Calculated properties

Formula & Symmetry & Method & V/N [Å³ per atom] \\
\hline
Cs$_2$NiBi$_2$ & Cmcm & PBE & 41 \\
Ag$_3$Co & Imm2 & PBEsol & 15 \\